Compound, Symmetry, System, Functional, Remark, Result
Sr2MnReSi2, P-4m2, -, PBEsol+DMFT, -, max. long-lived d moment (PM state) 2.812 μ_B; largest unscreened (instantaneous) d-shell local moment 3.124 μ_B
wurtz-kesterite Cu2ZnSiS4, -, "point defect Br_S (site 2 of 4), 1 out of 16", PBEsol, -, total spin moment ms of the cell 1 μ_B; maximum local spin moment 0.237 μ_B
CoRhNi2Cu3, P21/m, -, r²SCAN, -, density of states within about 0.4 eV of the Fermi energy 0.791 states/eV per atom; spin polarization near EF -53.70 %; maximum local spin moment 2.008 μ_B; ΔH_mix relative to Co2Ni2Cu3 (R-3m) and Rh2Ni2Cu3 (R-3m) 0.145 meV/atom
Sc4CS3, I4/mmm, -, BEEF-vdW, -, formation enthalpy -1.62 eV/atom
SrAg2GaSn, Imm2, "point defect V_Sr^×, 25-atom supercell", r2SCAN+SOC, -, density of states within about 0.4 eV of the Fermi energy 0.368 states/eV per atom
NiPdZn10, Imm2, -, r²SCAN, -, calculated energy band gap 0.00 eV
Ti6IrGe2, P-62m, "point defect V_Ti^× (14-fold site), 27-atom supercell", PBEsol+DMFT, -, max. long-lived d moment (PM state) 0.220 μ_B; largest unscreened (instantaneous) d-shell local moment 1.674 μ_B
Sc5C, R-3m, "(11-20)-oriented surface, t_film = 6.5 Å", HSE06, -, density of states within about 0.2 eV of the Fermi energy 0.716 states/eV per atom
In4Se3S, P2/m, "sheet, 2 layers", HSE12s, -, EA 4.30 eV
K2S2O5, P2_1/m, "(0 1 0)-oriented surface, t_film = 6.1 Å", SevenNet-l3i5 (machine-learned potential), -, surface energy γ 0.27 J m-2
Mg3CdS4, P-43m, "point defect Ga_Cd, 1 out of 8", r2SCAN+D3(BJ)-ATM, -, maximum local spin moment 0.274 μ_B
Ba3SrAu4, Im-3m, "neutral N interstitial, 32-atom cell", PBEsol, -, density of states within about 0.4 eV of the Fermi energy 0.623 states/eV per atom
Sb2STe2, Cm, "point defect S_i^×, 30-site supercell, all Δμ = 0 relative to the elemental phases", PBEsol, doubtful: it includes the strain energy of another functional's geometry, energy of formation 0.90 eV
fergusonite GdTaO4, C2/c, "point defect Ni_Ta, 1 out of 4", r²SCAN, -, total spin moment ms of the cell 29 μ_B; maximum local spin moment 6.928 μ_B
InAl3As3Sb, Cm, "(0 1 0)-oriented surface, t_film = 4.2 Å", HSE06, -, valence band maximum below the vacuum level 5.84 eV
WPd4, I4/m, -, r²SCAN, -, lattice constant a 6.222 Å; unit-cell parameter c 3.840 Å; mass density 13.62 g/cm³; average nearest-neighbour interatomic distance 2.718 Å; average distance d_avg from W to the 12 nearest atoms 2.747 Å
Ba2IrPdIn4, Amm2, "(1 1 0)-oriented surface, t_film = 9.8 Å", rev-vdW-DF2, -, workfunction 3.41 eV
MgAu7Al2, I4/mmm, "(1 1 0)-oriented surface, t_film = 8.5 Å", HSEsol, -, density of states within about 0.2 eV of the Fermi energy 0.245 states/eV per atom
layered LiNbO2, -, "point defect Ni_Li, 1 out of 8", HSE06, doubtful: it includes the strain energy of another functional's geometry, substitutional energy 3.74 eV
NdIrSi3, I4mm, -, HISS, -, calculated energy band gap 0.00 eV
Ni2BiSbP2, P2_1, -, HSE06, -, calculated energy band gap 0.00 eV
Ni4ZnO5, -, "slab cut parallel to the (001) plane, thickness ≈ 7 Å, indexed as {110} in the underlying cubic cell, Mn substituted for the outermost Ni", PBEsol+DMFT, -, calculated energy band gap 2.65 eV
ZnSn2, Fm-3m, "point defect Cu_Zn, 1 out of 8", r²SCAN, -, lattice constant a 6.657 Å; average nearest-neighbor distance at the 8-coordinate dopant site 2.818 Å; atomic volume change ΔΩ/Ω0 -1.336 %
Pb8Te, -, "slab cut parallel to the (001) plane, approximately 10 Å thick, with Sn on the outermost Pb sites", rev-vdW-DF2, -, density of states within about 0.2 eV of the Fermi energy 0.528 states/eV per atom